Simulation summary

## MnF3 in I41/a
r2SCAN+U results
bulk modulus B: 48 GPa

## Pd3Si in I-4
r2SCAN meta-GGA results
bulk modulus B: 187 GPa